Simulation summary

r²SCAN molecular dynamics gives the recoil ejection of O from the surface of tungsten (110) (clean starting surface, added oxygen coverage 3.5 nm⁻²) (single trajectory, topmost O bonded to 3 W atoms of the slab and given 7.79 eV of kinetic energy along the outward normal, 0.85 nm² supercell, T = 0 K) a greatest force pulling the O back of 5.43 eV/Å, a rise of the O at the greatest force of 0.71 Å, an angle of its flight from the normal (as the O comes clear) of 4 degrees, a kinetic energy of its lateral motion (as the O comes clear) of 0.00 eV, a kinetic energy of the slab (as the O comes clear) of 0.16 eV and a largest displacement in the slab (as the O comes clear) of 0.12 Å.
RPBE + transition-state theory with r²SCAN vibrations predicts that diplatinum silicide (Pt2Si) (I4/mmm, #139) (Si-rich by 0.2 at.%) (remark: the same calculation in r2SCAN missed its lab check on diffusion in compounds; a lower path may exist) has a Arrhenius activation energy at 300 °C of the net-transport (not tracer) diffusivity of Si (along c) of 0.95 eV, a log10 of the net-transport (not tracer) diffusivity of Si in cm²/s at 100 °C (along c) of -18.2, a log10 of the net-transport (not tracer) diffusivity of Si in cm²/s at 300 °C (along c) of -13.6 and a log10 of the net-transport (not tracer) diffusivity of Si in cm²/s at 400 °C (along c) of -12.4.
transition-state theory on rev-vdW-DF2//r²SCAN+rVV10 predicts that the reaction SiMe3(NMe2) → SiC5H15N(H)* (in which the surface's O-H bond parts, with what it took from the surface in brackets; SiMe3(NMe2) = (dimethylamino)trimethylsilane) on GaN(0001) with 75% of the surface Ga atoms bearing OH and 25% bearing H2O (at a gas pressure of 10 Pa, in a 1.05 nm² simulation cell) (remark: this method missed its lab check on sticking probabilities; no saddle was found; the polar slab has an unscreened field; the slab has a lower form) has a log10 of the forward rate per site in s⁻¹, ignoring the reverse reaction (250 °C) of 4.2.
DFT-r2SCAN gives an O atom (bonded to 3 Ga; 3.38 Å from the defect) at an O vacancy (charge 0; the missing O was bonded to 1 In, 1 Ga and 2 Zn; nearest metals Zn at 1.8 Å, Ga at 1.9 Å, In at 2.0 Å, Zn at 2.5 Å and Zn at 3.7 Å) in melt-quenched amorphous InGaZnO4 (quench rate 270 K/ps) (remark: such values missed their lab check; a learned potential made the glass) a quadrupole coupling C_Q of ¹⁷O of 4.72 MHz and a field-gradient asymmetry η of 0.50.
PBE0-D3(BJ)/SMD//B3LYP-D4 gives the acid-assisted hydrolytic rupture of the Si–Cl bond in SiH2(SiH3)–Cl (a cluster mimicking halogen-etched silicon) by the H3O⁺ ion in aqueous media (1 M etchant, 3 more waters treated explicitly, associative channel) (remark: this method missed its lab check; the change with temperature is unreliable; probably too high, as the hydronium must stay beside the bond) a log10 of the Eyring rate per bond in s⁻¹ (80 °C, 1 mol/L of etchant) of 1.6 and a log10 of the Eyring rate per bond in s⁻¹ (160 °C, 1 mol/L of etchant) of 1.9.
r²SCAN+rVV10 gives free-standing 1T-PtSe2 monolayer with Cu at the Pt site a most stable charge with Fermi level in mid gap of 0.00 e.
DFT-r2SCAN predicts that a •C≡Si_3 centre near the polar-face 4H-SiC/SiO2 interface (0.8 Å into the 4H-SiC from interface 2, the C face, (000-1), of 4H-SiC against SiO2, total charge 0, reaction: C• + H2 → C-H + H) (remark: one path at one site in one model; the H2 is bound to the site; the released atom ends up bonded, not free; the same calculation in HSE06 missed its lab check) has an energy of the transition state relative to the neutral dangling bond alone and H2 in the gas of 1.10 eV, an energy of the final state relative to the neutral dangling bond alone and H2 in the gas of 0.18 eV and a reaction energy from separated reactants to separated products of 0.39 eV.
r²SCAN+rVV10 predicts that iPrOH adsorbed on bare β-Ga2O3(010) (0.73 intact molecules per nm²) (remark: the surface is metastable, as it has a lower form) has a net Bader charge on the adsorbate of 0.06 e and a vacuum level shift on adsorption of -0.72 eV.